Task: estimate the one-shot HSE06 on r2SCAN+rVV10 orbitals and geometries result for a free-standing α-Al$_{2}$O$_{3}$(0001) slab (corundum, R$\bar{3}$c) with 8 cation layers (orientation given for a 4.8 × 4.8 × 13.0 Å bulk cell, each surface carrying 2 adsorbed H$_{2}$O per 20 Å²) (remark: not checked against measurements).
Answer: energy relative to bulk corundum (α phase, R$\bar{3}$c) and isolated H$_{2}$O at 0 K -25.8 meV per cation